Simulation summary

Ba2Au6ZnAl (R-3m, no. 166) was studied in DFT (r2SCAN), where its mean Bader charge on barium atoms equals 1.41 e, its mean Bader charge on gold atoms equals -0.89 e, its mean Bader charge on zinc atoms equals 0.47 e and its mean Bader charge on aluminum atoms equals 2.02 e. Within r2SCAN+rVV10, Ca6CuSb2 (P-62m) is found to have an ε_2^inter(3 eV) of 8.5 and an ε_2^inter(5 eV) of 4.2. Within r2SCAN+rVV10, CsK4Br5 (Immm) is found to have a CBM effective mass of 0.39 m₀. Ir-193 Mossbauer data on Ca2Ir3Al9 (Cmcm, no. 63) was studied in DFT (r2SCAN), where its average isomer shift relative to Ir metal equals 0.58 mm/s. MgZnGa (P-6m2, no. 187) was studied in DFT (r2SCAN), where its plasma energy ħω_p equals 8.32 eV, its square root of the mean-square Fermi velocity equals 12.8 ×10⁵ m/s, its ρ_0λ product equals 9.62 ×10⁻¹⁶ Ω m², its smallest principal plasma frequency equals 6.91 eV, its maximum plasma energy ħω_p equals 10.58 eV and its ρλ along the most favorable axis equals 6.76 ×10⁻¹⁶ Ω m². Within DFT (r2SCAN), Pd5Ge2 (C2/c, no. 15) is found to have a real part of the dielectric constant at a wavelength of 633 nm of -3.2 and an imaginary part of the relative permittivity at 633 nm of 19. Within r2SCAN+U shifted to the HSE06 gap, MgCrP4O12 (C2/c) is found to have a direct absorption onset at α = 1 μm⁻¹ of 3.95 eV, a computed absorption edge offset above E_g of 0.24 eV, a direct absorption onset at α = 10 μm⁻¹ of 9.03 eV, a direct optical absorption coefficient α at λ = 589 nm of 0.00 per μm and an ideal solar cell efficiency for a 0.5 μm thick absorber with direct absorption only of 0.1 %. Rb2KZnF6 (I4/m, no. 87) was studied in DFT (r2SCAN), where its E_f equals -2.62 eV per atom. Within DFT (r2SCAN), Ca2Au5Ga3 (Cmc21) is found to have a DOS(E_F) (with SOC) of 0.37 per eV per atom. CaFeSn(PO4)3 (R3c) was studied in r2SCAN+U, where its density of states effective mass for electrons equals 32 m₀, its electron effective density of states (Nc) at 300 K equals 4.5e+21 cm^-3, its splitting between the lowest CB and the next like-spin CB equals 0.02 eV, its hole effective mass m_p* equals 2.3 m₀, its m_h* (DOS) equals 2.6 m₀ and its VB effective density of states at 300 K equals 1.1e+20 cm^-3. Within hybrid DFT (HSE06), KCeMo2O8 (P-3m1) is found to have a computed smallest direct gap of 3.02 eV. VAu4 (I4/m) was studied in DFT (r2SCAN), where its plasma energy ħω_p equals 3.09 eV, its square root of the mean-square Fermi velocity equals 3.89 ×10⁵ m/s, its ρ_0λ product equals 21.8 ×10⁻¹⁶ Ω m², its smallest principal plasma frequency equals 3.06 eV, its maximum plasma energy ħω_p equals 3.16 eV and its ρλ along the most favorable axis equals 20.8 ×10⁻¹⁶ Ω m². Within r2SCAN+rVV10, Ba2Cd2As3 (C2/m, no. 12) is found to have an average atomic basin volume of barium from Bader analysis of 27.6 Å^3, an average atomic basin volume of cadmium from Bader analysis of 22.4 Å^3 and an average atomic basin volume of arsenic from Bader analysis of 33.5 Å^3. ScCoSi3 (Cmmm) was studied in DFT (r2SCAN), where its CIELAB lightness L* equals 73, its CIELAB a* equals -1, its CIE 1976 b* coordinate equals -1 and its C*_ab equals 2. Mg3WPd12 (P4/mmm, no. 123) was studied in DFT (r2SCAN), where its plasma energy ħω_p equals 3.28 eV, its square root of the mean-square Fermi velocity equals 3.05 ×10⁵ m/s, its ρ_0λ product equals 17.0 ×10⁻¹⁶ Ω m², its smallest principal plasma frequency equals 2.39 eV, its maximum plasma energy ħω_p equals 3.65 eV and its ρλ along the most favorable axis equals 14.6 ×10⁻¹⁶ Ω m². CaMg2Pd9 (P4/mmm, no. 123) was studied in DFT (r2SCAN), where its real part of the dielectric constant at a wavelength of 633 nm equals -3.2 and its imaginary part of the relative permittivity at 633 nm equals 16.